Relaxed structures from a DFT study of Rh(hfac)(CO)2 adsorbed on Rh(211) precovered with 1.1 hfac per nm²

They can include metastable forms and reference structures, such as a clean host or a free molecule. Learned potentials proposed many of the starting structures, and made any amorphous part.

A slab (C17F18H3O8Rh121), relaxed in rev-vdW-DF2 with the first 60 atoms held:
167
Lattice="13.4753 0 0 -2.6951 13.2031 0 0 0 27.5" pbc="T T F"
Rh 6.738 0 6
Rh -0.27 1.32 6
Rh 6.199 2.641 6
Rh -0.808 3.961 6
Rh 5.66 5.281 6
Rh -1.347 6.601 6
Rh 5.121 7.922 6
Rh -1.887 9.242 6
Rh 4.582 10.562 6
Rh -2.426 11.883 6
Rh 2.156 0.44 6.778
Rh 8.624 1.76 6.778
Rh 1.617 3.081 6.778
Rh 8.085 4.401 6.778
Rh 1.078 5.721 6.778
Rh 7.546 7.042 6.778
Rh 0.539 8.362 6.778
Rh 7.007 9.682 6.778
Rh 0 11.002 6.778
Rh 6.468 12.323 6.778
Rh 11.05 0.88 7.556
Rh 4.043 2.2 7.556
Rh 10.511 3.521 7.556
Rh 3.504 4.841 7.556
Rh 9.972 6.161 7.556
Rh 2.965 7.482 7.556
Rh 9.433 8.802 7.556
Rh 2.426 10.122 7.556
Rh 8.894 11.443 7.556
Rh 1.887 12.763 7.556
Rh 0 0 8.334
Rh 6.468 1.32 8.334
Rh -0.539 2.641 8.334
Rh 5.929 3.961 8.334
Rh -1.078 5.281 8.334
Rh 5.39 6.601 8.334
Rh -1.617 7.922 8.334
Rh 4.851 9.242 8.334
Rh -2.156 10.562 8.334
Rh 4.312 11.883 8.334
Rh 8.894 0.44 9.112
Rh 1.887 1.76 9.112
Rh 8.355 3.081 9.112
Rh 1.347 4.401 9.112
Rh 7.816 5.721 9.112
Rh 0.808 7.042 9.112
Rh 7.277 8.362 9.112
Rh 0.27 9.682 9.112
Rh 6.738 11.002 9.112
Rh -0.269 12.323 9.112
Rh 4.312 0.88 9.89
Rh 10.78 2.2 9.89
Rh 3.773 3.521 9.89
Rh 10.241 4.841 9.89
Rh 3.234 6.161 9.89
Rh 9.702 7.482 9.89
Rh 2.695 8.802 9.89
Rh 9.163 10.122 9.89
Rh 2.156 11.443 9.89
Rh 8.624 12.763 9.89
Rh 13.185 1.317 10.649
Rh 6.187 2.632 10.647
Rh 12.11 6.598 10.648
Rh 11.575 9.243 10.644
Rh 4.564 10.556 10.648
Rh 11.032 11.887 10.643
Rh 12.644 3.954 10.652
Rh 5.641 5.277 10.653
Rh 5.096 7.918 10.656
Rh 4.024 13.191 10.657
Rh 2.13 0.436 11.396
Rh 8.603 1.742 11.427
Rh 1.591 3.082 11.395
Rh 8.066 4.393 11.396
Rh 1.057 5.727 11.406
Rh 7.521 7.035 11.399
Rh 0.53 8.363 11.394
Rh 6.986 9.681 11.424
Rh -0.024 11.001 11.406
Rh 6.444 12.301 11.419
Rh 11.013 0.869 12.192
Rh 4.044 2.206 12.177
Rh 10.503 3.546 12.211
Rh 3.502 4.852 12.203
Rh 9.974 6.167 12.206
Rh 2.964 7.483 12.25
Rh 9.439 8.794 12.172
Rh 2.429 10.125 12.204
Rh 8.891 11.415 12.215
Rh 1.882 12.79 12.219
Rh 13.466 -0.001 13.031
Rh 6.458 1.33 12.999
Rh 12.93 2.641 13.037
Rh 5.929 3.96 13.003
Rh 12.39 5.296 13.012
Rh 5.399 6.592 13.041
Rh -1.594 7.93 13.001
Rh 4.87 9.224 12.97
Rh -2.151 10.573 13.006
Rh 4.296 11.87 12.972
Rh 1.833 1.746 13.675
Rh 8.344 3.078 13.692
Rh 1.289 4.415 13.676
Rh 7.785 5.7 13.69
Rh 0.815 7.076 13.704
Rh 7.266 8.336 13.687
Rh 0.256 9.671 13.688
Rh -0.285 12.345 13.696
Rh 8.828 0.422 13.906
Rh 6.767 10.962 13.89
Rh 10.755 2.194 14.418
Rh 3.698 3.497 14.431
Rh 8.649 12.794 14.425
Rh 4.277 0.903 14.466
Rh 10.214 4.828 14.46
Rh 3.173 6.138 14.487
Rh 9.682 7.466 14.47
Rh 9.227 10.091 14.474
Rh 2.027 11.455 14.479
Rh 2.763 8.845 14.554
Rh 4.805 11.818 15.586
C 8.386 0.415 15.829
C 6.513 10.744 15.813
O 4 9.833 15.998
O 4.893 1.706 16.216
C 4.524 2.98 16.296
C 10.263 8.328 16.321
O 9.938 9.613 16.298
F -0.934 9.031 16.357
C 3.088 3.259 16.491
F 6.833 3.568 16.476
O 10.011 5.043 16.52
O 2.673 5.653 16.453
C 9.2 7.324 16.541
C 2.762 9.686 16.495
C 1.853 10.869 16.535
F -1.294 6.881 16.569
H 2.526 2.354 16.741
F 5.389 5.183 16.746
O 8.555 1.09 16.778
C 2.429 4.481 16.848
O 6.902 10.255 16.809
H 0.825 10.611 16.809
C 5.6 3.863 16.945
F 0.102 4.032 16.92
H 8.263 7.793 16.867
C 11.685 8.104 16.857
C 9.409 5.989 17.075
C 2.373 12.017 17.255
O 3.553 12.426 17.251
F 0.239 13.066 17.569
C 1.162 4.332 17.728
F 3.661 7.824 17.695
C 2.71 8.769 17.726
F 1.501 8.187 17.855
F 11.693 8.242 18.202
C 1.382 12.722 18.223
F 5.608 3.646 18.281
F 0.88 5.459 18.386
C 8.824 5.69 18.477
F 1.289 3.328 18.621
F 7.546 6.131 18.553
F 4.594 0.606 18.793
F 8.847 4.386 18.761
F 2.924 9.518 18.847
F 1.037 11.848 19.198
F 9.548 6.351 19.411

A slab (C17F18H3O8Rh121), relaxed in rev-vdW-DF2 with the first 60 atoms held:
167
Lattice="13.4753 0 0 -2.6951 13.2031 0 0 0 27.5" pbc="T T F"
Rh 6.738 0 6
Rh -0.27 1.32 6
Rh 6.199 2.641 6
Rh -0.808 3.961 6
Rh 5.66 5.281 6
Rh -1.347 6.601 6
Rh 5.121 7.922 6
Rh -1.887 9.242 6
Rh 4.582 10.562 6
Rh -2.426 11.883 6
Rh 2.156 0.44 6.778
Rh 8.624 1.76 6.778
Rh 1.617 3.081 6.778
Rh 8.085 4.401 6.778
Rh 1.078 5.721 6.778
Rh 7.546 7.042 6.778
Rh 0.539 8.362 6.778
Rh 7.007 9.682 6.778
Rh 0 11.002 6.778
Rh 6.468 12.323 6.778
Rh 11.05 0.88 7.556
Rh 4.043 2.2 7.556
Rh 10.511 3.521 7.556
Rh 3.504 4.841 7.556
Rh 9.972 6.161 7.556
Rh 2.965 7.482 7.556
Rh 9.433 8.802 7.556
Rh 2.426 10.122 7.556
Rh 8.894 11.443 7.556
Rh 1.887 12.763 7.556
Rh 0 0 8.334
Rh 6.468 1.32 8.334
Rh -0.539 2.641 8.334
Rh 5.929 3.961 8.334
Rh -1.078 5.281 8.334
Rh 5.39 6.601 8.334
Rh -1.617 7.922 8.334
Rh 4.851 9.242 8.334
Rh -2.156 10.562 8.334
Rh 4.312 11.883 8.334
Rh 8.894 0.44 9.112
Rh 1.887 1.76 9.112
Rh 8.355 3.081 9.112
Rh 1.347 4.401 9.112
Rh 7.816 5.721 9.112
Rh 0.808 7.042 9.112
Rh 7.277 8.362 9.112
Rh 0.27 9.682 9.112
Rh 6.738 11.002 9.112
Rh -0.269 12.323 9.112
Rh 4.312 0.88 9.89
Rh 10.78 2.2 9.89
Rh 3.773 3.521 9.89
Rh 10.241 4.841 9.89
Rh 3.234 6.161 9.89
Rh 9.702 7.482 9.89
Rh 2.695 8.802 9.89
Rh 9.163 10.122 9.89
Rh 2.156 11.443 9.89
Rh 8.624 12.763 9.89
Rh 13.189 1.314 10.649
Rh 12.651 3.961 10.647
Rh 11.576 9.242 10.641
Rh 6.725 -0.001 10.655
Rh 6.184 2.64 10.652
Rh 5.643 5.289 10.662
Rh 12.108 6.593 10.652
Rh 5.104 7.915 10.654
Rh 4.563 10.562 10.653
Rh 11.037 11.878 10.654
Rh 2.135 0.44 11.399
Rh 8.611 1.742 11.428
Rh 1.589 3.082 11.425
Rh 8.061 4.399 11.398
Rh 1.066 5.712 11.391
Rh 0.516 8.352 11.407
Rh 6.975 9.679 11.405
Rh -0.013 11.003 11.388
Rh 6.441 12.33 11.434
Rh 7.523 7.062 11.451
Rh 11.048 0.869 12.193
Rh 4.04 2.195 12.209
Rh 10.51 3.518 12.196
Rh 3.489 4.803 12.234
Rh 9.978 6.142 12.208
Rh 2.968 7.474 12.184
Rh 9.436 8.794 12.182
Rh 2.425 10.142 12.212
Rh 8.886 11.437 12.177
Rh 1.887 12.773 12.181
Rh 6.479 1.333 13.003
Rh 12.925 2.611 12.982
Rh 5.939 3.973 13.028
Rh -1.056 5.297 13.003
Rh 5.381 6.606 13.043
Rh -1.613 7.943 12.991
Rh 4.836 9.231 13
Rh 11.303 10.566 13.029
Rh 4.292 11.883 13.023
Rh 10.766 13.194 13.032
Rh 1.87 1.723 13.693
Rh 8.351 3.104 13.687
Rh 7.797 5.706 13.696
Rh 0.805 7.082 13.672
Rh 0.248 9.695 13.685
Rh 6.678 10.976 13.739
Rh -0.316 12.3 13.68
Rh 8.875 0.437 13.777
Rh 1.298 4.32 13.849
Rh 7.267 8.361 13.776
Rh 10.786 2.215 14.409
Rh 2.651 8.814 14.422
Rh 9.214 10.059 14.408
Rh 4.304 0.87 14.483
Rh 3.809 3.488 14.476
Rh 10.262 4.836 14.502
Rh 3.123 6.155 14.512
Rh 9.741 7.473 14.453
Rh 2.106 11.443 14.473
Rh 8.568 12.733 14.537
C 0.489 3.819 15.585
Rh -0.097 5.713 15.698
O 7.615 9.405 15.708
O 8.825 0.389 15.836
C 6.853 10.566 15.784
C 1.838 6.339 16.041
C 7.689 11.721 16.238
O 0.346 2.918 16.331
O 11.267 4.955 16.338
F 4.982 9.144 16.29
C 7.282 13.097 16.281
H 6.215 0.642 16.438
C 5.201 1.062 16.373
O 1.793 11.951 16.391
C 4.157 0.029 16.461
O 4.445 3.359 16.464
C 10.209 5.748 16.487
C 10.279 7.211 16.542
O -0.786 7.515 16.468
C 5.603 10.301 16.638
F 4.697 11.294 16.576
F -0.907 12.909 16.599
C 11.515 7.912 16.689
F -1.094 10.133 16.758
F 10.837 2.053 16.88
C 5.085 2.403 16.943
H 8.499 11.444 16.921
F 8.81 3.866 17.033
H 9.417 7.696 17.014
F 7.906 5.854 17.105
C 2.854 0.245 17.247
O 2.066 6.684 17.154
C 10.642 0.771 17.349
C 9.051 5.159 17.314
C 11.493 9.313 17.339
F 10.269 9.903 17.278
F 2.584 1.55 17.46
F 11.846 0.313 17.738
F 5.97 10.168 17.941
F 7 2.037 18.323
C 5.805 2.664 18.288
F 9.858 0.879 18.437
F 0.246 12.843 18.45
F 5.994 3.97 18.511
F 9.347 5.244 18.634
F -1.66 9.191 18.644
F 5.041 2.16 19.288

A slab (C17F18H3O8Rh121), relaxed in rev-vdW-DF2 with the first 60 atoms held:
167
Lattice="13.4753 0 0 -2.6951 13.2031 0 0 0 27.5" pbc="T T F"
Rh 6.738 0 6
Rh -0.27 1.32 6
Rh 6.199 2.641 6
Rh -0.808 3.961 6
Rh 5.66 5.281 6
Rh -1.347 6.601 6
Rh 5.121 7.922 6
Rh -1.887 9.242 6
Rh 4.582 10.562 6
Rh -2.426 11.883 6
Rh 2.156 0.44 6.778
Rh 8.624 1.76 6.778
Rh 1.617 3.081 6.778
Rh 8.085 4.401 6.778
Rh 1.078 5.721 6.778
Rh 7.546 7.042 6.778
Rh 0.539 8.362 6.778
Rh 7.007 9.682 6.778
Rh 0 11.002 6.778
Rh 6.468 12.323 6.778
Rh 11.05 0.88 7.556
Rh 4.043 2.2 7.556
Rh 10.511 3.521 7.556
Rh 3.504 4.841 7.556
Rh 9.972 6.161 7.556
Rh 2.965 7.482 7.556
Rh 9.433 8.802 7.556
Rh 2.426 10.122 7.556
Rh 8.894 11.443 7.556
Rh 1.887 12.763 7.556
Rh 0 0 8.334
Rh 6.468 1.32 8.334
Rh -0.539 2.641 8.334
Rh 5.929 3.961 8.334
Rh -1.078 5.281 8.334
Rh 5.39 6.601 8.334
Rh -1.617 7.922 8.334
Rh 4.851 9.242 8.334
Rh -2.156 10.562 8.334
Rh 4.312 11.883 8.334
Rh 8.894 0.44 9.112
Rh 1.887 1.76 9.112
Rh 8.355 3.081 9.112
Rh 1.347 4.401 9.112
Rh 7.816 5.721 9.112
Rh 0.808 7.042 9.112
Rh 7.277 8.362 9.112
Rh 0.27 9.682 9.112
Rh 6.738 11.002 9.112
Rh -0.269 12.323 9.112
Rh 4.312 0.88 9.89
Rh 10.78 2.2 9.89
Rh 3.773 3.521 9.89
Rh 10.241 4.841 9.89
Rh 3.234 6.161 9.89
Rh 9.702 7.482 9.89
Rh 2.695 8.802 9.89
Rh 9.163 10.122 9.89
Rh 2.156 11.443 9.89
Rh 8.624 12.763 9.89
Rh 13.193 1.315 10.643
Rh 12.11 6.584 10.649
Rh 11.567 9.232 10.632
Rh 11.032 11.871 10.647
Rh 6.722 0.006 10.662
Rh 6.177 2.643 10.673
Rh 12.652 3.956 10.655
Rh 5.645 5.273 10.661
Rh 5.099 7.926 10.658
Rh 4.574 10.572 10.655
Rh 2.135 0.405 11.444
Rh 1.604 3.069 11.389
Rh 8.049 4.394 11.41
Rh 1.055 5.73 11.421
Rh 7.512 7.037 11.399
Rh 0.522 8.343 11.373
Rh 6.995 9.683 11.403
Rh -0.016 10.983 11.416
Rh 6.44 12.335 11.432
Rh 8.586 1.767 11.462
Rh 11.041 0.878 12.188
Rh 4.058 2.192 12.192
Rh 10.516 3.507 12.202
Rh 3.52 4.848 12.17
Rh 9.955 6.156 12.187
Rh 2.967 7.492 12.216
Rh 9.431 8.796 12.174
Rh 2.452 10.133 12.174
Rh 8.888 11.457 12.197
Rh 1.885 12.747 12.215
Rh 11.849 7.899 12.943
Rh 6.468 1.322 13.031
Rh -0.516 2.639 13.001
Rh 12.356 5.255 13.046
Rh 5.389 6.633 12.995
Rh 4.864 9.278 13.029
Rh 11.303 10.562 12.966
Rh 4.296 11.886 13.03
Rh 10.763 13.202 12.989
Rh 5.917 3.981 13.241
Rh 0.253 9.633 13.608
Rh 1.851 1.751 13.692
Rh 8.373 3.069 13.718
Rh 1.292 4.389 13.689
Rh 0.782 7.009 13.713
Rh 7.264 8.381 13.706
Rh 6.762 10.991 13.707
Rh 8.88 0.416 13.797
Rh 7.791 5.797 13.752
Rh -0.337 12.289 13.761
Rh 4.251 0.887 14.428
Rh 3.647 3.518 14.438
Rh 10.184 4.821 14.449
Rh 3.183 6.134 14.441
Rh 8.647 12.755 14.449
Rh 10.822 2.179 14.485
Rh 9.784 7.489 14.517
Rh 2.656 8.799 14.462
Rh 9.145 10.135 14.512
Rh 2.05 11.45 14.534
C 6.086 4.118 15.43
O 0.15 8.491 15.531
Rh -1.856 9.414 15.485
O 8.44 4.078 15.645
C 7.349 4.936 15.609
H 6.316 3.079 15.705
O -0.575 11.318 15.733
O 8.469 0.486 15.907
C 4.751 4.496 15.977
O 4.364 5.777 15.984
C 11.037 7.547 16.005
C 1.337 8.861 16.12
C 0.685 11.372 16.229
C 9.975 10.278 16.283
O 11.646 0.059 16.354
C 11.508 1.37 16.393
C 1.611 10.273 16.384
F 0.404 1.636 16.466
C 10.22 2.047 16.521
F 6.714 7.065 16.576
C 8.997 1.282 16.705
F 3.083 0.488 16.77
F 12.675 3.432 16.825
C 7.397 5.921 16.799
O 11.464 6.912 16.898
C 12.725 2.089 17
F 1.517 6.625 16.963
H 10.248 2.99 17.077
F 2.901 3.499 17.138
F 8.674 6.262 17.099
H 2.421 10.446 17.097
C 4.24 3.762 17.248
C 1.697 7.925 17.281
C 0.811 12.488 17.27
F 4.87 2.577 17.439
O 9.791 10.611 17.392
F 2.98 8.099 17.67
F 2.079 12.66 17.699
F 6.881 5.346 17.911
F 7.153 0.752 18.138
C 8.304 1.428 18.085
F 12.772 1.853 18.332
F 0.037 12.22 18.338
F 8.055 2.729 18.353
F 4.394 4.497 18.358
F 0.903 8.188 18.351
F 9.135 0.953 19.041

A slab (C17F18H3O8Rh121), relaxed in rev-vdW-DF2 with the first 60 atoms held:
167
Lattice="13.4753 0 0 -2.6951 13.2031 0 0 0 35" pbc="T T F"
Rh 6.738 0 6
Rh -0.27 1.32 6
Rh 6.199 2.641 6
Rh -0.808 3.961 6
Rh 5.66 5.281 6
Rh -1.347 6.601 6
Rh 5.121 7.922 6
Rh -1.887 9.242 6
Rh 4.582 10.562 6
Rh -2.426 11.883 6
Rh 2.156 0.44 6.778
Rh 8.624 1.76 6.778
Rh 1.617 3.081 6.778
Rh 8.085 4.401 6.778
Rh 1.078 5.721 6.778
Rh 7.546 7.042 6.778
Rh 0.539 8.362 6.778
Rh 7.007 9.682 6.778
Rh 0 11.002 6.778
Rh 6.468 12.323 6.778
Rh 11.05 0.88 7.556
Rh 4.043 2.2 7.556
Rh 10.511 3.521 7.556
Rh 3.504 4.841 7.556
Rh 9.972 6.161 7.556
Rh 2.965 7.482 7.556
Rh 9.433 8.802 7.556
Rh 2.426 10.122 7.556
Rh 8.894 11.443 7.556
Rh 1.887 12.763 7.556
Rh 0 0 8.334
Rh 6.468 1.32 8.334
Rh -0.539 2.641 8.334
Rh 5.929 3.961 8.334
Rh -1.078 5.281 8.334
Rh 5.39 6.601 8.334
Rh -1.617 7.922 8.334
Rh 4.851 9.242 8.334
Rh -2.156 10.562 8.334
Rh 4.312 11.883 8.334
Rh 8.894 0.44 9.112
Rh 1.887 1.76 9.112
Rh 8.355 3.081 9.112
Rh 1.347 4.401 9.112
Rh 7.816 5.721 9.112
Rh 0.808 7.042 9.112
Rh 7.277 8.362 9.112
Rh 0.27 9.682 9.112
Rh 6.738 11.002 9.112
Rh -0.269 12.323 9.112
Rh 4.312 0.88 9.89
Rh 10.78 2.2 9.89
Rh 3.773 3.521 9.89
Rh 10.241 4.841 9.89
Rh 3.234 6.161 9.89
Rh 9.702 7.482 9.89
Rh 2.695 8.802 9.89
Rh 9.163 10.122 9.89
Rh 2.156 11.443 9.89
Rh 8.624 12.763 9.89
Rh 6.177 2.636 10.649
Rh 12.109 6.596 10.648
Rh 5.102 7.919 10.648
Rh 4.561 10.562 10.648
Rh 6.712 0.002 10.651
Rh 13.183 1.317 10.651
Rh 12.642 3.953 10.657
Rh 5.634 5.273 10.652
Rh 11.568 9.24 10.651
Rh 11.025 11.882 10.655
Rh 2.129 0.43 11.397
Rh 8.6 1.762 11.397
Rh 1.59 3.078 11.399
Rh 8.055 4.398 11.397
Rh 1.042 5.716 11.406
Rh 7.513 7.037 11.401
Rh 0.519 8.358 11.393
Rh 6.986 9.679 11.395
Rh -0.022 10.995 11.393
Rh 6.443 12.315 11.398
Rh 11.052 0.881 12.189
Rh 4.041 2.201 12.183
Rh 10.508 3.557 12.217
Rh 3.496 4.868 12.209
Rh 9.968 6.169 12.176
Rh 2.959 7.488 12.178
Rh 9.429 8.808 12.2
Rh 2.427 10.11 12.199
Rh 8.907 11.415 12.224
Rh 1.894 12.732 12.216
Rh 0.006 0.005 13.035
Rh 6.477 1.331 13.034
Rh -0.532 2.646 13.037
Rh 5.925 3.954 13.029
Rh 12.381 5.276 13.033
Rh 5.38 6.603 13.025
Rh -1.588 7.929 13.006
Rh 4.862 9.257 13.003
Rh -2.143 10.567 13.014
Rh 4.313 11.897 13.013
Rh 8.88 0.443 13.691
Rh 1.873 1.757 13.692
Rh 8.356 3.09 13.697
Rh 1.345 4.41 13.699
Rh 7.775 5.709 13.681
Rh 0.784 7.032 13.694
Rh 7.24 8.367 13.684
Rh 0.258 9.682 13.688
Rh 6.719 11.013 13.693
Rh -0.279 12.321 13.695
Rh 4.254 0.884 14.413
Rh 10.736 2.179 14.42
Rh 3.725 3.49 14.416
Rh 9.665 7.472 14.423
Rh 8.559 12.781 14.42
Rh 10.19 4.848 14.522
Rh 3.208 6.157 14.484
Rh 2.711 8.798 14.482
Rh 9.148 10.107 14.489
Rh 2.13 11.43 14.466
H 4.806 8.651 16.301
C 3.788 9.063 16.292
O 10.07 5.555 16.415
O 3.174 6.736 16.403
C 9.444 6.738 16.423
C 10.262 7.942 16.407
O 2.902 11.325 16.395
H 11.335 7.744 16.518
C 2.778 8.005 16.464
C 9.894 9.359 16.489
O 8.696 9.856 16.493
F -1.268 10.043 16.457
F 7.415 5.507 16.64
C 3.721 10.442 16.741
F 7.218 7.671 16.775
F 0.496 7.466 16.903
F 10.713 11.582 16.879
C 11.006 10.278 17.04
F 6.038 10.868 16.991
C 8.043 6.637 17.053
C 1.557 8.174 17.372
F 1.176 9.46 17.503
C 4.863 10.906 17.674
F 4.673 12.153 18.117
F 8.163 6.566 18.399
F 11.154 10.049 18.37
F 1.838 7.703 18.608
F 4.976 10.078 18.736
O 10.072 1.144 20.641
F 2.002 1.991 20.645
C 10.593 1.554 21.579
F 2.057 0.142 21.808
C 2.096 1.49 21.893
O -0.204 1.776 22.234
F 3.302 1.839 22.393
C 0.928 1.992 22.768
Rh 11.461 2.223 23.066
C 9.812 2.624 23.794
C 1.208 2.575 24.005
O 8.787 2.878 24.248
H 2.243 2.689 24.308
O 12.419 2.98 24.7
C 0.203 3.023 24.865
C 0.596 3.672 26.207
F 0.142 4.943 26.257
F 1.934 3.702 26.395
F 0.047 2.991 27.234

A slab (C17F18H3O8Rh121), relaxed in rev-vdW-DF2 with the first 60 atoms held:
167
Lattice="13.4753 0 0 -2.6951 13.2031 0 0 0 35" pbc="T T F"
Rh 6.738 0 6
Rh -0.27 1.32 6
Rh 6.199 2.641 6
Rh -0.808 3.961 6
Rh 5.66 5.281 6
Rh -1.347 6.601 6
Rh 5.121 7.922 6
Rh -1.887 9.242 6
Rh 4.582 10.562 6
Rh -2.426 11.883 6
Rh 2.156 0.44 6.778
Rh 8.624 1.76 6.778
Rh 1.617 3.081 6.778
Rh 8.085 4.401 6.778
Rh 1.078 5.721 6.778
Rh 7.546 7.042 6.778
Rh 0.539 8.362 6.778
Rh 7.007 9.682 6.778
Rh 0 11.002 6.778
Rh 6.468 12.323 6.778
Rh 11.05 0.88 7.556
Rh 4.043 2.2 7.556
Rh 10.511 3.521 7.556
Rh 3.504 4.841 7.556
Rh 9.972 6.161 7.556
Rh 2.965 7.482 7.556
Rh 9.433 8.802 7.556
Rh 2.426 10.122 7.556
Rh 8.894 11.443 7.556
Rh 1.887 12.763 7.556
Rh 0 0 8.334
Rh 6.468 1.32 8.334
Rh -0.539 2.641 8.334
Rh 5.929 3.961 8.334
Rh -1.078 5.281 8.334
Rh 5.39 6.601 8.334
Rh -1.617 7.922 8.334
Rh 4.851 9.242 8.334
Rh -2.156 10.562 8.334
Rh 4.312 11.883 8.334
Rh 8.894 0.44 9.112
Rh 1.887 1.76 9.112
Rh 8.355 3.081 9.112
Rh 1.347 4.401 9.112
Rh 7.816 5.721 9.112
Rh 0.808 7.042 9.112
Rh 7.277 8.362 9.112
Rh 0.27 9.682 9.112
Rh 6.738 11.002 9.112
Rh -0.269 12.323 9.112
Rh 4.312 0.88 9.89
Rh 10.78 2.2 9.89
Rh 3.773 3.521 9.89
Rh 10.241 4.841 9.89
Rh 3.234 6.161 9.89
Rh 9.702 7.482 9.89
Rh 2.695 8.802 9.89
Rh 9.163 10.122 9.89
Rh 2.156 11.443 9.89
Rh 8.624 12.763 9.89
Rh 6.176 2.639 10.649
Rh 5.103 7.918 10.649
Rh 11.03 11.881 10.645
Rh 13.185 1.322 10.654
Rh 12.641 3.959 10.653
Rh 5.638 5.275 10.654
Rh 12.104 6.597 10.651
Rh 11.564 9.232 10.655
Rh 4.561 10.56 10.651
Rh 4.014 13.201 10.655
Rh 2.138 0.434 11.387
Rh 8.594 1.75 11.395
Rh 1.594 3.084 11.395
Rh 8.06 4.392 11.396
Rh 1.047 5.718 11.394
Rh 7.519 7.042 11.401
Rh 0.512 8.357 11.397
Rh 6.987 9.68 11.385
Rh -0.033 10.991 11.401
Rh 6.439 12.322 11.397
Rh 11.053 0.887 12.214
Rh 4.043 2.2 12.183
Rh 10.519 3.486 12.223
Rh 3.506 4.871 12.212
Rh 9.97 6.158 12.187
Rh 2.965 7.49 12.178
Rh 9.43 8.831 12.215
Rh 2.428 10.117 12.206
Rh 8.893 11.452 12.18
Rh 1.886 12.731 12.214
Rh 0.02 0.011 12.999
Rh 6.454 1.33 13.026
Rh -0.52 2.649 13.02
Rh 5.935 3.969 13.033
Rh -1.074 5.277 13.03
Rh 5.397 6.609 13.021
Rh -1.611 7.923 13.037
Rh 4.863 9.241 13.011
Rh 11.304 10.569 13.016
Rh 4.321 11.876 13.026
Rh 8.832 0.438 13.681
Rh 1.877 1.762 13.687
Rh 8.334 3.082 13.691
Rh 1.36 4.413 13.701
Rh 7.803 5.722 13.691
Rh 0.775 7.024 13.683
Rh 7.285 8.376 13.7
Rh 0.226 9.692 13.689
Rh 6.707 10.986 13.679
Rh -0.284 12.329 13.692
Rh 4.254 0.888 14.416
Rh 3.732 3.491 14.418
Rh 10.181 4.846 14.418
Rh 9.658 7.453 14.419
Rh 8.592 12.737 14.433
Rh 10.72 2.195 14.507
Rh 3.201 6.163 14.489
Rh 2.637 8.78 14.457
Rh 9.117 10.133 14.508
Rh 2.125 11.448 14.462
O 3.618 6.891 16.319
C 3.418 8.205 16.331
C 9.404 12.173 16.341
F 0.179 0.838 16.439
O 9.421 10.838 16.371
F -1.691 12.024 16.381
O 11.26 2.074 16.502
F 5.786 8.451 16.509
C 2.035 8.693 16.512
O 1.91 11.117 16.512
C 8.12 12.844 16.509
C 10.477 1.053 16.595
F 4.61 10.289 16.624
F 8.123 0.487 16.693
H 1.356 7.879 16.791
H 7.3 12.164 16.765
C 10.74 12.769 16.821
C 4.613 8.969 16.927
F 8.666 2.584 17.008
C 1.605 9.99 16.975
C 9.074 1.318 17.201
F -0.59 9.428 17.67
C 0.568 9.981 18.124
F 10.77 12.738 18.178
F 4.581 8.868 18.279
F 9.126 1.097 18.537
F 0.306 11.21 18.573
F 1.005 9.222 19.155
F 0.83 11.557 21.581
F 0.255 9.567 22.272
C 0.367 10.862 22.64
H 11.497 9.569 22.977
F 7.967 10.476 23.011
C -0.971 11.454 23.127
C -2.082 10.615 23.247
O -0.887 12.695 23.387
F 9.33 8.826 23.45
F 1.288 10.935 23.626
C 10.157 11.073 23.705
C 8.981 10.081 23.81
Rh 0.29 0.667 24.078
C 1.398 2.143 24.088
O 2.088 3.062 24.086
O 9.833 12.247 24.068
C 12.406 1.741 24.713
O 11.558 2.411 25.105
F 8.522 10.037 25.079
